DFT results

According to DFT (PBEsol), AlLa₃O [Pm-3m] has an electrical resistivity at 300 K of 20 μΩ-cm.

At the r²SCAN+D3(BJ) level, BaSrTeBr2 [P2/m] shows an E_form of -2.4 eV per atom.

According to DFT (PBEsol), Ni₃Cu₂La [P6/mmm] has a wavenumber of the lowest-lying optical phonon at the Brillouin zone centre (negative if imaginary) of 53.25 1/cm.

At the r²SCAN+D3(BJ) level, CaHgF4 [P4/mmm] shows an E_form of -3.0 eV per atom.